First-principles data

Calculations on InGaAl2O6 in R3 with PBE yield an a-axis length of 5.053 Å, a unit cell dimension c of 13.72 Å, a crystal density of 5.491 g cm⁻³, a mean distance to the closest neighbouring atom of 1.930 Å, a shortest Al–X distance (X in the first shell) of 1.883 Å and a longest Al–X distance (X = first-shell neighbor) of 2.011 Å.
Calculations on BaCu$_{3}$V$_{4}$O$_{12}$ in R$\bar{3}$, rhombohedral with PBE+U yield a magnetic moment of 0.05 μ_B/atom.
With HSE06, we obtain for a free-standing 2D crystal of ordered Sn$_{0.5}$Ge$_{0.5}$Bi$_{2}$Te$_{4}$ an ionisation energy of 5.16 eV.
With MACE-MPA-0 (machine-learned potential), we obtain for GeZrTa2O8 in P-4m2 an average volume per atom of 11.5 Å³/atom.